crystal & symmetry & functional & result \\
\hline
AuGeSiP$_{3}$ & Cm & DFT-r2SCAN & plasma frequency 1.03 eV; rms Fermi velocity 2.79 ×10⁵ m/s; resistivity times mean free path 148 ×10⁻¹⁶ Ω m²; lowest plasma frequency 0.52 eV; highest plasma frequency 1.55 eV; resistivity times mean free path along best axis 70.3 ×10⁻¹⁶ Ω m² \\
BaFeGa3 & Pm-3m & DFT-r2SCAN & plasma frequency 2.04 eV; rms Fermi velocity 3.21 ×10⁵ m/s; resistivity times mean free path 40.2 ×10⁻¹⁶ Ω m² \\
Sc$_{6}$Pt$_{5}$Ag & Immm & DFT-r2SCAN & plasma frequency 5.36 eV; rms Fermi velocity 5.63 ×10⁵ m/s; resistivity times mean free path 10.2 ×10⁻¹⁶ Ω m²; lowest plasma frequency 4.86 eV; highest plasma frequency 5.62 eV; resistivity times mean free path along best axis 9.19 ×10⁻¹⁶ Ω m² \\
Y$_{3}$Co$_{2}$Si$_{7}$ & Cmmm & DFT-r2SCAN & plasma frequency 4.09 eV; rms Fermi velocity 4.80 ×10⁵ m/s; resistivity times mean free path 14.9 ×10⁻¹⁶ Ω m²; lowest plasma frequency 2.48 eV; highest plasma frequency 4.98 eV; resistivity times mean free path along best axis 10.3 ×10⁻¹⁶ Ω m² \\
Sr$_{3}$In$_{8}$Ga$_{3}$ & Immm & DFT-r2SCAN & plasma frequency 4.25 eV; rms Fermi velocity 7.18 ×10⁵ m/s; resistivity times mean free path 21.2 ×10⁻¹⁶ Ω m²; lowest plasma frequency 4.01 eV; highest plasma frequency 4.56 eV; resistivity times mean free path along best axis 18.5 ×10⁻¹⁶ Ω m² \\
TaMo$_{2}$Te$_{2}$Se$_{4}$ & P3m1 & r2SCAN+rVV10 & plasma frequency 1.29 eV; rms Fermi velocity 3.37 ×10⁵ m/s; resistivity times mean free path 110 ×10⁻¹⁶ Ω m²; lowest plasma frequency 0.03 eV; highest plasma frequency 1.58 eV; resistivity times mean free path along best axis 73.7 ×10⁻¹⁶ Ω m² \\
BaNi$_{2}$Zn$_{9}$ & I4$_{1}$/amd & DFT-r2SCAN & plasma frequency 3.13 eV; rms Fermi velocity 3.13 ×10⁵ m/s; resistivity times mean free path 17.5 ×10⁻¹⁶ Ω m²; lowest plasma frequency 2.99 eV; highest plasma frequency 3.38 eV; resistivity times mean free path along best axis 15.3 ×10⁻¹⁶ Ω m² \\
Ti$_{3}$TaNb & C2/m & DFT-r2SCAN & plasma frequency 3.74 eV; rms Fermi velocity 2.82 ×10⁵ m/s; resistivity times mean free path 10.4 ×10⁻¹⁶ Ω m²; lowest plasma frequency 2.69 eV; highest plasma frequency 4.29 eV; resistivity times mean free path along best axis 7.89 ×10⁻¹⁶ Ω m² \\
Sr2EuMoO6 & P21/c & DFT-r2SCAN & plasma frequency 0.75 eV; rms Fermi velocity 1.01 ×10⁵ m/s; resistivity times mean free path 113 ×10⁻¹⁶ Ω m²; lowest plasma frequency 0.72 eV; highest plasma frequency 0.79 eV; resistivity times mean free path along best axis 105 ×10⁻¹⁶ Ω m² \\
Y$_{4}$Mg$_{5}$ & I4/mmm & DFT-r2SCAN & plasma frequency 2.29 eV; rms Fermi velocity 3.10 ×10⁵ m/s; resistivity times mean free path 32.5 ×10⁻¹⁶ Ω m²; lowest plasma frequency 2.19 eV; highest plasma frequency 2.47 eV; resistivity times mean free path along best axis 28.0 ×10⁻¹⁶ Ω m² \\
ordered PdSn$_{0.5}$Ge$_{0.5}$ & P2$_{1}$/c & DFT-r2SCAN & plasma frequency 4.55 eV; rms Fermi velocity 6.84 ×10⁵ m/s; resistivity times mean free path 17.1 ×10⁻¹⁶ Ω m²; lowest plasma frequency 3.95 eV; highest plasma frequency 4.97 eV; resistivity times mean free path along best axis 14.0 ×10⁻¹⁶ Ω m² \\
IrPdSi & Pnma & DFT-r2SCAN & plasma frequency 3.92 eV; rms Fermi velocity 3.88 ×10⁵ m/s; resistivity times mean free path 13.7 ×10⁻¹⁶ Ω m²; lowest plasma frequency 2.75 eV; highest plasma frequency 4.77 eV; resistivity times mean free path along best axis 9.60 ×10⁻¹⁶ Ω m² \\